Computed values

Crystal, Symmetry, System, Theory, Remark, Result
[Au(H2O)4]^3+ + NO3^- <=> [Au(NO3)(H2O)3]^2+ + H2O (aqueous), -, "ligand, in any protonation state: nitrate", LC-ωPBE-D3(BJ)/SMD//B3LYP-D4 with no outer waters, the same calculation in ωB97M-V/SMD missed its lab check; the method's mean absolute error on like measurements is 8.8 log units, log stability constant (log₁₀ K) at 25 °C 9.8
amorphous In-Ga-Zn oxide (In:Ga:Zn = 2:1:3), -, "O atom (bonded to 2 In and 1 Zn; 2.46 Å from the defect) at an O vacancy holding two H (charge +2; as one H on metal and a hydroxyl; the missing O was bonded to 1 In and 3 Zn; nearest metals Zn at 1.7 Å, Zn at 2.2 Å, Zn at 2.2 Å, In at 2.5 Å and Zn at 3.0 Å)", DFT-r2SCAN, such values missed their lab check; a learned potential made the glass, ¹⁷O NMR quadrupolar coupling parameter C_Q 5.47 MHz; quadrupole asymmetry parameter η 0.64
B2 RuAl, Pm-3m, -, DFT-r2SCAN, not checked against measurements, Sharvin conductance per unit area through the (001) plane 1.27 ×10¹⁵ S/m²; Sharvin conductance per unit area through the (110) plane 1.36 ×10¹⁵ S/m²; Sharvin conductance per unit area through the (111) plane 1.39 ×10¹⁵ S/m²; average Sharvin conductance per unit area over all plane orientations 1.35 ×10¹⁵ S/m²
gaseous RhH(chd), -, "name: (1,3-cyclohexadiene)hydridorhodium", binary-encounter-Bethe (BEB) theory on Hartree-Fock orbitals with an ωB97M-V threshold, not checked against measurements; Hartree-Fock's electronic state may differ from DFT's, total electron-impact ionization cross section at 8 eV 0.163 Å²; total electron-impact ionization cross section at 10 eV 0.749 Å²; total electron-impact ionization cross section at 12 eV 1.88 Å²; total electron-impact ionization cross section at 15 eV 4.10 Å²; total electron-impact ionization cross section at 20 eV 8.23 Å²; total electron-impact ionization cross section at 30 eV 14.3 Å²
the gas-phase dissociative electron attachment e⁻ + V(O)Me → VO + CH3⁻, -, -, CCSD(T)//ωB97X-D3(BJ), not checked against measurements; some of this molecule's thresholds have a large triples correction, thermochemical threshold at 0 K 2.32 eV
the aqueous cleavage of the Si-O bond of Si(CH3)2F-OSiH3 (a cluster model of a low-k organosilicate) by water, -, "3 further explicit waters, in pure water, associative path", ωB97M-V/SMD//B3LYP-D4, this method missed its lab check, "G_rel of the reactant complex (RC) at 25 °C, with the infinitely separated reactants set to zero 26.4 kJ mol⁻¹; Gibbs free energy of the first transition state (Si-O bond formation and 2 H transfers) relative to the separated reactants at 25 °C 107.2 kJ mol⁻¹; Gibbs free energy of the intermediate (adduct) relative to the separated reactants at 25 °C 94.8 kJ mol⁻¹; product-complex free energy at 25 °C, referenced to the free reactants 30.0 kJ mol⁻¹"
COOH* dissociation into CO* + OH* on ScSi(010) with a mixed Sc/Si termination (c < a < b), -, -, harmonic transition-state theory on RPBE//rev-vdW-DF2, the program warned about an electronic state; the saddle is mainly another motion than the bond's breaking, "log10(kf/s⁻¹) at 200 °C 9.5; log10(kf/s⁻¹) at 300 °C 10.2; log10(kf/s⁻¹) at 400 °C 10.6; log10 of the reverse rate constant in s⁻¹ at 300 °C, per site at unit coverages -0.3"
surface reaction MoOI_ads → MoO_ads + I_ads on single-crystal Mo(111), -, -, rev-vdW-DF2, -, "transition-state Mo–I bond length for the bond being broken 4.29 Å; ν‡ (magnitude of the imaginary frequency, fixed slab) 31 cm⁻¹; Q_ads^TS (Bader, net) -1.22 e; ZPE correction to the forward barrier -0.01 eV"
diamond cubic Si, Fd-3m, "gallium–vacancy pair, net spin 0 μB at charge +1 and 1 μB at charge 0", DFT-HSE06, such energies were too low in their lab check, "vertical PL energy, conduction band electron captured by the defect at q = +1 0.71 eV; vertical photoionization energy for electron emission from charge state 0 1.04 eV; vertical transition energy for radiative hole capture, initial charge state 0 0.10 eV; vertical optical transition energy for hole ionization at q = +1 0.42 eV"
HfO2, Pca2_1, niobium dopant on a hafnium site, r2SCAN with HSE06 band edges, the carriers may be the host's own; a charge may not be stable; this method missed its lab check, lowest stable net charge -5 e
interstitial O2 in a-InGaZnO with In:Ga:Zn = 3:1:2, -, "at a site beside a void where it rests at charge 0 as a triplet O2 molecule, with O bonded to In at 2.59 Å, and O bonded to no metal, Fermi level at the conduction band minimum, against O2 gas", DFT-r2SCAN, "a learned potential made the glass; not checked against measurements, and a related check on crystals missed; without dispersion; one site in one model", formation energy at charge 0 0.74 eV; formation energy at charge -1 0.55 eV; formation energy at charge -2 0.51 eV
methylated a-SiO2 (SiOCH model) with 2.8 Si-CH3 and 1.4 OH per nm², -, "reaction O-H* + Hf(NMe2)4 → O-Hf(NMe2)3* + HNMe2 (Hf(NMe2)4 = tetrakis(dimethylamido)hafnium) at a full inhibitor layer of (dimethylamino)trimethylsilane (bound by SiMe3(NMe2) + H* → SiC3H9* + C2H7N; 0.7 per nm²), 1.45 nm² cell, gas at 10 Pa", transition-state theory on r2SCAN+rVV10, "not checked against measurements; from a constrained structure, not a true saddle; one patch of a glass that a learned potential made; the slab may have a lower form; the top may be a constrained point on the way into the layer; with estimated vibrations", "Arrhenius activation energy of the surface reaction starting from the adsorbed state at 250 °C 0.62 eV; lg(A/s⁻¹) for the forward reaction of the adsorbed reactant, T = 250 °C 9.9; log10 of the rate constant from the adsorbed state in s⁻¹ at 250 °C 3.9; log10 of the reverse rate constant in s⁻¹ at 250 °C -0.9; log10 of the reactive sticking probability at 250 °C -8.0"
CaCu5-type YCu5, P6/mmm, r2SCAN structure, DFT-PBEsol, -, Sharvin conductance per unit area through the (0001) plane 0.973 ×10¹⁵ S/m²; Sharvin conductance per unit area through the (10-10) plane 0.601 ×10¹⁵ S/m²; Sharvin conductance per unit area through the (11-20) plane 0.632 ×10¹⁵ S/m²; Sharvin conductance per unit area through the (10-11) plane 0.885 ×10¹⁵ S/m²
Ti on W's site in amorphous WSi2, -, mean over sites, PBEsol on r2SCAN geometries, not checked against measurements; a learned potential made the glass; sites were chosen for an easy hop of the host's atom, energy gained on bringing a W vacancy from far away to a neighbouring site -0.19 eV; Em (hop into adjacent W vacancy) 1.37 eV; excess activation energy of vacancy-mediated hopping over W's own (hop barrier difference less vacancy binding) -0.79 eV
free-standing (111) slab of nonpolar orthorhombic (Pbcn) ZrO2 with 5 cation layers, -, "indexed on a 5.0 × 5.6 × 5.2 Å cell, in-plane lattice relaxed, with areas as cut, bare", r2SCAN on r2SCAN+rVV10 geometries, not checked against measurements, E_rel of the parent crystal (reference: bulk monoclinic P21/c) 125.9 meV per cation
pair of neutral Cs and Pt atoms in vacuum, -, "lowest electronic state found, relative to the separate atoms", scalar-relativistic Hartree-Fock, not checked against measurements, interatomic potential at 0.9 Å 560.5 eV; interatomic potential at 1 Å 354.7 eV; interatomic potential at 1.1 Å 224.7 eV
C2H4* → CH2CH* + H* step on ruthenium/silicon-terminated CsCl-type RuSi(110), -, -, rev-vdW-DF2, -, "transition-state C–H bond length for the bond being broken 1.70 Å; ν‡ (magnitude of the imaginary frequency, fixed slab) 626 cm⁻¹; Q_ads^TS (Bader, net) -0.36 e; ZPE correction to the forward barrier -0.16 eV"
a-InGaO (In:Ga = 1:1), -, "O atom (bonded to 3 In and 1 Ga; 3.36 Å from the defect) at an O vacancy (charge +2; the missing O was bonded to 2 In and 1 Ga; nearest metals In at 2.2 Å, In at 2.2 Å, Ga at 2.3 Å, Ga at 3.5 Å and Ga at 3.5 Å)", HSE06 on r2SCAN geometries, such values missed their lab check; a learned potential made the glass, ¹⁷O NMR quadrupolar coupling parameter C_Q 3.16 MHz
bare (010) surface of β-Ga2O3, -, "reaction Ga(Me2amd)* + H(Me2amd)(g) → Ga(Me2amd)2* + H* (on O) (Me2amd = N,N'-dimethylacetamidinate) at a top Ga atom (originally bonded to 3 O), 1.37 nm² cell", rev-vdW-DF2//r2SCAN+rVV10, "not checked against measurements; a state may be metastable; the surface is metastable, as it has a lower form", ligand uptake energy (negative = exothermic) -2.27 eV
bare ruthenium(0001), -, "reaction Ru(tmm)(CO)3 → Ru(tmm)(CO)2* + CO* (Ru(tmm)(CO)3 = tricarbonyl(trimethylenemethane)ruthenium) at a full inhibitor layer of methanethiol (bound by MeSH → CH3S* + ½ H2; 6.3 per nm²), 1.57 nm² cell", optB88-vdW//r2SCAN+rVV10, "not checked against measurements; from a constrained structure, not a true saddle; the inhibitors move aside, over an unknown barrier; the top may be a constrained point on the way into the layer", "transition-state energy referenced to the reactants at infinite separation 1.64 eV; transition-state destabilization by the inhibitor (positive if raised), inhibited minus uninhibited surface at their respective best sites 4.79 eV"
Mn cluster with 4 atoms on Cu(111), -, unreacted with the surface, RPBE, the same calculation in r2SCAN+rVV10 missed its lab check, energy of the heaped or upright form less the flat-lying form 0.67 eV
a-InGaO (In:Ga = 2:1), -, "O atom (bonded to 2 In and 2 Ga; to 2 In and 1 Ga without the defect; 3.65 Å from the defect) at an O vacancy (charge +2; the missing O was bonded to 1 In and 2 Ga; nearest metals Ga at 2.3 Å, Ga at 2.4 Å, In at 2.4 Å, Ga at 3.1 Å and Ga at 3.1 Å)", DFT-r2SCAN, "not checked against measurements; a learned potential made the glass; the structure isn't a minimum in HSE06; includes a lasting rearrangement of the glass; without the cell's charged background, about 0.2 eV higher per unit of positive charge; with the core hole its sign may differ", "O 1s binding energy shift in the initial-state approximation, relative to the O mean in the pristine film 0.36 eV; initial-state ΔBE(O 1s) vs. the same atom without the defect 0.45 eV"
an extra Cu atom in amorphous Sc2O3, -, "charge 0, mean over cells", DFT-r2SCAN, not checked against measurements; a learned potential made the glass; charge or spin leaves the guest in some cells, barrier for 10 Å migration out of its deepest site 1.33 eV
substitutional N at the O site in low-density amorphous InGaZnO4 (ρ = 5.53 g/cm³), -, "at an O site originally bonded to Ga at 1.83 Å, Zn at 1.98 Å, In at 2.16 Å, Zn at 2.49 Å", HISS, "a learned potential made the glass; not checked against measurements, and a related check on crystals missed; one site in one model", "ΔE for filling V_O with ½N2 (q = 0 → -1, EF = E_CBM, negative if favorable) -0.47 eV; ΔE for filling V_O with ½N2 (q = +2 → -1, EF = E_CBM, negative if favorable) -2.03 eV"
B3-type Al0.67Sc0.33N with Gd at 12.5% cation-site occupancy, -, "stress-free, one quasi-random Al26Sc16Gd6N48 cell", DFT (LDA), not checked against measurements, total energy difference with respect to the wurtzite phase 141.8 meV per formula unit
gas-phase reaction Pt(CH3)2(CO)2 → Pt(CH3)2(CO) + CO, -, -, r2SCAN+rVV10//PBE0-D3(BJ), not checked against measurements, "heat of reaction, ΔH, at 298 K 156.4 kJ mol⁻¹"
F interstitial in 1:4:1 (In:Ga:Zn) amorphous In-Ga-Zn oxide, -, "at a site where it rests at charge -1 as a fluoride ion, with F bonded to Ga at 1.91 Å, Ga at 2.09 Å, Fermi level at the conduction band minimum, against ½F2", HSE06 (relaxed in HSE06), a learned potential made the glass; not checked against measurements; one site in one model, formation energy at charge -1 -3.51 eV
bare W(110) versus amorphous HfO2 with 6.7 OH per nm², -, "initial uptake of tetrakis(dimethylamido)hafnium after the inhibitor trimethylamine (100 Pa; a full layer wherever it stays), precursor at 10 Pa", transition-state theory on rev-vdW-DF2//r2SCAN+rVV10 (no better than guessing on published processes), "this method missed its lab check on sticking probabilities; first steps on ideal surfaces, not a film's selectivity; one patch of a glass that a learned potential made; this approach missed its lab check on selectivity; uptake on W(110) may be too high", log10 uptake rate on W(110) minus log10 uptake rate on HfO2 at 150 °C -15.2; log10 uptake rate on W(110) minus log10 uptake rate on HfO2 at 250 °C -14.4; log10 uptake rate on W(110) minus log10 uptake rate on HfO2 at 350 °C -13.6
a-GaZnO (Ga:Zn = 1:5), -, "Zn atom (neighbours O at 1.90, 2.01, 2.02 and 2.13 Å; nearest metal Zn at 2.85 Å; 3.02 Å from the defect) at an O vacancy (charge +1; the missing O was bonded to 2 Ga and 1 Zn; nearest metals Ga at 1.6 Å, Zn at 2.0 Å, Ga at 2.9 Å, Zn at 3.0 Å and Ga at 3.4 Å)", DFT-r2SCAN, a learned potential made the glass; this form is never the stable one in HSE06, s-projected atomic spin population (PAW sphere) -0.002 electrons; p contribution to the atom's net spin in its projector augmented-wave (PAW) sphere -0.002 electrons; nd↑ − nd↓ in the atom's PAW sphere 0.003 electrons
dissociation of adsorbed NiCl2 into adsorbed NiCl and an adsorbed Cl atom on Ni-terminated δ-Ni2Si(100) (axes b < a < c), -, -, rev-vdW-DF2, -, "transition-state Ni–Cl bond length for the bond being broken 2.87 Å; ν‡ (magnitude of the imaginary frequency, fixed slab) 103 cm⁻¹; Q_ads^TS (Bader, net) -0.87 e; ZPE correction to the forward barrier -0.01 eV"
the aqueous equilibrium [Zn(NH3)(H2O)5]²⁺ + NH3 ⇌ [Zn(NH3)2(H2O)4]²⁺ + H2O, -, -, LC-ωPBE-D3(BJ)/SMD//B3LYP-D4 with no outer waters, the same calculation in ωB97M-V/SMD missed its lab check; the method's mean absolute error on like measurements is 8.8 log units, log stability constant (log₁₀ K) at 25 °C 4.9
gas-phase dissociative electron attachment e⁻ + Ir(MeCp)(cod) → Ir(MeCp)⁻ + cod, -, "cod: 1,5-cyclooctadiene", PBE0-D3(BJ)//ωB97X-D3(BJ), not checked against measurements, thermochemical threshold at 0 K 4.29 eV